Simulation summary

Si(111) with a full layer of Cl, one on each top Si atom, etch step H(g) → H (on the site's own Si), with the surface's Si-Si (the named bond) parted (the first reaction of H• near the Si-Si back bond of (*Si)2SiCl2; once the site has reacted with 1 Cl2), lateral cell area of 1.15 nm² | rev-vdW-DF2//r²SCAN+rVV10 (remark: not checked against measurements; an adsorbed atom starts beneath the surface; includes the strain of a crowded layer) | ΔE_ads before reaction (negative if bound) -0.07 eV